Simulation summary

We ran DFT-r2SCAN on Sc2Ir3Al in P-3m1 and found that its enthalpy of formation is -1.09 eV per atom.

In the lab, SnBr2 (Pnma) shows a formation enthalpy of -259 kJ/mol. When SnBr$_{2}$ in Pnma is calculated with r2SCAN+rVV10, the enthalpy of formation is -0.77 eV per atom.

We ran DFT-r2SCAN on GaAl$_{2}$ in P$\bar{6}$m2 and found that its enthalpy of formation is 0.07 eV per atom.

When LaTeCl in P4/nmm is calculated with HSE06+D3, the enthalpy of formation is -2.33 eV per atom.

We ran r2SCAN+rVV10 on K3ReO2(CN)4 in P-1 and found that its enthalpy of formation is -0.64 eV per atom.

We ran DFT-r2SCAN on Na$_{3}$SbSe$_{3}$ in P2$_{1}$3 and found that its enthalpy of formation is -1.00 eV per atom.

We ran r2SCAN+rVV10 on NbOF$_{3}$ in Cmcm and found that its enthalpy of formation is -3.29 eV per atom.

When PbGe$_{2}$Br$_{3}$Cl$_{3}$ in P3 is calculated with rev-vdW-DF2, the enthalpy of formation is -0.87 eV per atom.

When NaCaBO$_{3}$ in P6$_{3}$/mmc is calculated with DFT-r2SCAN, the enthalpy of formation is -2.72 eV per atom.

When AlSeCl7 in R3m is calculated with r2SCAN+D4, the enthalpy of formation is -1.08 eV per atom.

We ran r2SCAN+rVV10 on Li$_{3}$ScGeO$_{5}$ in P1 and found that its enthalpy of formation is -2.50 eV per atom.

When WO$_{2}$I$_{2}$ in C2/c is calculated with DFT-r2SCAN, the enthalpy of formation is -1.35 eV per atom.

When Nb$_{3}$SbS$_{6}$ in P6$_{3}$22 is calculated with DFT-r2SCAN, the enthalpy of formation is -1.10 eV per atom.

When MgIn$_{2}$Te$_{3}$ in Immm is calculated with DFT-PBEsol, the enthalpy of formation is -0.45 eV per atom.

We ran r2SCAN+rVV10 on NiTe$_{4}$ in I$\bar{4}$m2 and found that its enthalpy of formation is 0.05 eV per atom.

We ran r2SCAN+rVV10 on RbIF2 in C2/m and found that its enthalpy of formation is -2.02 eV per atom.

We ran DFT-r2SCAN on Nb$_{2}$Se in P4/nmm and found that its enthalpy of formation is -0.62 eV per atom.

When orthorhombic BaNiO₂ in Cmcm is calculated with DFT-r2SCAN, the enthalpy of formation is -2.02 eV per atom.

We ran r2SCAN+rVV10 on MgIn$_{2}$SnP$_{4}$ in P$\bar{4}$2m and found that its enthalpy of formation is -0.37 eV per atom.

When LiMgGa in P3m1 is calculated with DFT-r2SCAN, the enthalpy of formation is -0.20 eV per atom.

We ran DFT-r2SCAN on Nb$_{4}$CuSn$_{2}$B in I4/mcm and found that its enthalpy of formation is -0.31 eV per atom.

We ran r2SCAN+rVV10 on cubic KMgCl$_{3}$ and found that its enthalpy of formation is -2.27 eV per atom.

We ran DFT-r2SCAN on SrSn$_{3}$ in Pm$\bar{3}$m and found that its enthalpy of formation is -0.37 eV per atom.

We ran DFT-r2SCAN on MoP in I4$_{1}$md and found that its enthalpy of formation is -0.66 eV per atom.